| Crystal | Symmetry | System | Functional | Remark | Result | lab value |
|---|---|---|---|---|---|---|
| ScNi<sub>2</sub>Si<sub>2</sub> | I4/mmm | - | DFT-r2SCAN | - | a 3.7924 Å; lattice constant c 9.5328 Å | a = 3.806, c = 9.579 Å (tetragonal) |
| gas-phase ligand-exchange reaction SiCl<sub>4</sub> + AlH<sub>3</sub> → SiHCl<sub>3</sub> + AlH<sub>2</sub>Cl | - | - | r2SCAN-D4//ωB97X-D3(BJ) | not checked against measurements | H(TS) − ΣH(isolated starting reactants) at 298 K for step 1 of 2 on the singlet path -1.8 kJ mol⁻¹ | - |
| Si(111) surface with each topmost Si atom bonded to one H atom | - | etch step (*Si)GeH2(OH) + HCl(g) → *SiH + GeH2Cl(OH)(g) (HCl breaking the last Ge-Si back bond), 1.15 nm² surface cell | r2SCAN+rVV10 | its k-points omit Γ, so the gap may be too wide | slab HOMO energy vs. vacuum before the reaction step -5.33 eV; E<sub>LUMO</sub> (slab, before reaction, vs. vacuum) -3.90 eV; slab HOMO energy vs. vacuum after reaction, with any gas-phase product removed -5.05 eV | - |
| pristine Cu(111) | - | ordered monolayer of the thiol C12H26S (R-SH → RS* + ½ H2, R = dodecyl), 1-molecule cell, 3.64 molecules/nm² | rev-vdW-DF2 | without the metal adatoms that real thiolates bind | no. of gauche bonds in tails 0 per cell; mean number of surface anchoring bonds 2 per molecule; mean d(S_mol–Cu_surf) 2.29 Å | - |
| aqueous silicon nitride etch step in which water breaks the Si-N bond of the model cluster Si(NHSiH<sub>3</sub>)<sub>2</sub>(OH)-NHSiH<sub>3</sub> with the help of ethylene diamine | - | associative alternative to the lowest reaction path identified, at 1 M etchant with 3 more explicit waters | PBE0-D3(BJ)/SMD//B3LYP-D4 | this method missed its lab check; ωB97M-V's Si-N barriers are far below those from measured etch rates | ΔG‡(25 °C, largest rise from reactants or any earlier minimum) 59.8 kJ mol⁻¹ | - |
| OH-covered Cu<sub>2</sub>O(100) (5.6 bridging OH per nm²), a model for native Cu oxide | - | reaction C4H10O3P* + H2O → BuPO3H2 + OH* at a full inhibitor layer of butylphosphonic acid (bound by BuPO3H2 + OH* → PC4H10O3* + H2O; 5.6 per nm²), at a gas pressure of 10 Pa, in a 1.43 nm² simulation cell | transition-state theory on r2SCAN+rVV10 | this method missed its lab check on layers' densities and losses; a higher saddle may lie on the way | Arrhenius parameter E<sub>a</sub> for the rate constant from the adsorbed state at 250 °C 1.19 eV; log₁₀ of the Arrhenius prefactor for the surface reaction starting from the adsorbed state, in s⁻¹, at 250 °C 9.8; log10 k<sub>fwd</sub> (k<sub>fwd</sub> in s⁻¹, adsorbed reactant) at 250 °C -1.7; log10 of the backward rate constant (s⁻¹) at 250 °C 9.9; log10 of the reaction probability per surface collision at 250 °C -14.7 | - |
| Cl-decorated Σ11 (113)[1-10] STGB of FCC Ir | - | Ir-site substitution, solute areal density 2.72 nm⁻² | PBEsol with spin–orbit coupling + Landauer transport | the same calculation in r2SCAN missed its lab check on pure metals' clean boundaries; may not be converged | additional specific resistance due to the solute 0.145 fΩ m²; areal resistance 0.473 fΩ m²; electron reflection coefficient R (mean) 47.8 %; Landauer conductance divided by cross-sectional area 1.011 ×10¹⁵ S/m² | - |
| amorphous HfO2 with 6.7 OH per nm² | - | surface O atom (bonded to 2 H and Hf; donating 2 H bonds to O; 1.3 Å below the adsorbate-free surface's top heavy atom) beside reacted tBuCOOH (split into C5H9O2 (on Hf) and H (on O)), coverage 0.84 per nm² | r2SCAN on r2SCAN+rVV10 geometries | one small patch, and a learned potential made the glass; other products may be lower | Bader charge on O in the ground state -1.41 e; Q<sub>Bader</sub> of O (final state, incl. core-hole charge) -0.88 e | - |
| first intermediate in the aqueous cleavage of the Si-Ge bond of SiH3-GeH3 (a cluster model of SiGe) by F⁻ | - | 3 further explicit waters, etchant at 1 mol/L, associative path; at this point: adduct | ωB97M-V/SMD//B3LYP-D4 | - | Wiberg index of the scissile Si–Ge bond to the leaving group 0.80; intrinsic atomic orbital (IAO) charge on the Si center 0.69 e; IAO atomic charge on the departing Ge atom 0.03 e; Si-F Wiberg bond order (new bond) 0.29 | - |
| GaEt3 adsorbed on bare α-quartz SiO2(0001), closed by siloxane bridges | - | coverage 0.70 per nm², intact | HSE06-D3//r2SCAN+rVV10 | not checked against measurements | adsorption energy, negative when adsorption is favourable -0.76 eV | - |
| reaction [Y(H<sub>2</sub>O)<sub>8</sub>]³⁺ + C<sub>5</sub>H<sub>7</sub>O<sub>2</sub>⁻ ⇌ [Y(C<sub>5</sub>H<sub>7</sub>O<sub>2</sub>)(H<sub>2</sub>O)<sub>6</sub>]²⁺ + 2 H<sub>2</sub>O in aqueous solution | - | ligand, in any protonation state: acetylacetonate | ωB97M-V/SMD//B3LYP-D4 with no outer waters | this method missed its lab check; the method's mean absolute error on like measurements is 8.1 log units | log10 of the stability constant at 25 °C 15.2; standard free energy of reaction (ΔG°_r, 25 °C) -86.6 kJ mol⁻¹ | - |
| anatase TiO<sub>2</sub>:B,Ta (1 B and 1 Ta at Ti sites, 8-formula-unit cell) | - | lowest-energy arrangement identified, zero stress, space group P1, ideal anatase setting with a ≤ b, monodomain, clamped (constant-strain) response at 0 K | DFT-PBEsol | the same calculation in r2SCAN+rVV10 missed its lab check; the cell is polar, so this may be a frozen ferroelectric's response | large-signal permittivity along b over ±1 MV/cm 48.5; induced polarisation along the b axis at 1 MV/cm, in the stiffer sense 4.14 μC cm⁻²; energy stored per unit volume in a 1 MV/cm field along the stiffer of the ±b directions 2.05 J/cm³; change in polarization on applying 1 MV/cm along the softer of the ±b directions 4.28 μC cm⁻²; W<sub>st</sub> (1 MV/cm, E ∥ b, softer sense) 2.14 J/cm³ | - |